Calculated properties

Compound  Symmetry  System  Method  Remark  Result
Ru(0001) with adsorbed CCH<sub>2</sub>CH<sub>2</sub>CCCH<sub>2</sub>CHC  -  -  rev-vdW-DF2  -  net adsorbate charge (Bader partitioning of the electron density) -1.26 e; ΔWF on adsorption, 1.02 nm² per adsorbate -0.92 eV; highest harmonic wavenumber of the adsorbate 3030 cm-1
isolated neutral Al–Zr atom pair  -  lowest electronic state found, relative to the separate atoms  scalar-relativistic r2SCAN  not checked against measurements  potential energy of interaction with the atoms 0.5 Å apart 1052.4 eV; potential energy of interaction with the atoms 0.6 Å apart 587.4 eV; potential energy of interaction with the atoms 0.7 Å apart 354.1 eV; potential energy of interaction with the atoms 0.8 Å apart 229.9 eV
oxidation of the Si–H bond in the SiGe cluster model Si(GeH<sub>3</sub>)(SiH<sub>3</sub>)(OH)–H by H<sub>2</sub>O<sub>2</sub> in aqueous solution  -  3 further explicit waters, etchant at 1 mol/L, multistep oxidation  PBE0-D3(BJ)/SMD//B3LYP-D4  this method missed its lab check; in ωB97M-V/SMD it lies below a neighboring minimum, so is no barrier from that side  Gibbs free energy of the first transition state (Si-O bond formation and H transfer) relative to the separated reactants at 25 °C 67.5 kJ/mol
single Li adatom on suspended graphene with a tetravacancy made by removing one C atom and its three neighbours, each of its 6 edge atoms terminated by one H  -  -  HSE06+rVV10 on r2SCAN+rVV10 geometries  not checked against measurements  energy barrier for passing through the monolayer from the landing site 0.73 eV
zincblende boron monophosphide  F-43m, no. 216  As<sub>B</sub> defect, neutral, 1e20 defects/cm³, 300 K, relaxation-time approximation  r2SCAN + T-matrix and Boltzmann transport  this method missed its lab check; rough, as its electronic state depends on the k-points  phonon frequency at 50% cumulative lattice thermal conductivity 4.9 THz; cutoff phonon mean free path for 50% accumulation of κ<sub>lat</sub> 120 nm
single Zn adatom on Si(111), with one CH3 on each top Si atom  -  -  rev-vdW-DF2  the same calculation in r2SCAN+rVV10 missed its lab check on metal adatoms  adsorption energy referenced to the isolated gas-phase atom (negative if bound) -0.097 eV
flake-C10 adsorbed on Mo(321)  -  flake-C10: two fused rings of six bare carbon atoms  rev-vdW-DF2  -  smallest bond length between C of the adsorbate and Mo of the surface 2.16 angstrom; length of the longest C-C bond within the adsorbed species 1.50 angstrom
amorphous SiO2 with 4.1 OH per nm²  -  reaction O-H* + AlMe2(OiPr) → O-AlMe2* + iPrOH (AlMe2(OiPr) = isopropoxodimethylaluminium) at a full inhibitor layer of bis(dimethylamino)dimethylsilane (bound by SiMe2(NMe2)2 + H* → SiC4H12N* + C2H7N; 2.1 per nm²), 1.45 nm² cell  optB88-vdW//r2SCAN+rVV10  not checked against measurements; one patch of a glass that a learned potential made; the slab has a lower form  ΔE<sub>rxn</sub> (separated reactants → adsorbed products) -1.34 eV; reaction energy to the fully separated products, referenced to the separated reactants -0.33 eV
a-Ta<sub>36</sub>Al<sub>24</sub>N<sub>40</sub>  -  melt-quenched, atoms at rest  PBEsol + Kubo-Greenwood  the same calculation in r2SCAN missed its lab check on glasses; the true value may be far higher, owing to localization; a learned potential made the glass  residual resistivity 346 micro-ohm cm
m-zirconium(IV) oxide  -  La<sub>Zr</sub> defect, charge 0, spin 1/2, about C1 symmetry, nucleus: Zr with 7 O at 2.03 to 2.33 Å, 3.93 Å from the atom with the most spin  HSE06 hybrid DFT  a lower, rearranged state exists; the isotropic part is numerically unsure by about 3 MHz; the isotropic part lacks core polarization  ⁹¹Zr Fermi contact term A<sub>iso</sub> -6.15 MHz
polar orthorhombic (Pca21) HfO2 with Al on 12.5% of the cation sites, Ti on 6.25% of the cation sites and compensating vacancies on 3.12% of the O sites  -  stress-free, one quasi-random Hf26Al4Ti2O62 cell, uniform polarization reversal through the tetragonal structure  HSE06 on r2SCAN+rVV10 geometries  not checked against measurements; the polar phase is strongly distorted; includes an atom's hop to another site; the tetragonal structure is distorted  switching barrier E<sub>b</sub> 27.1 meV per formula unit
Pt(111) under 3% of biaxial compression  -  -  RPBE  -  E<sub>vac</sub> − E<sub>F</sub> 5.59 eV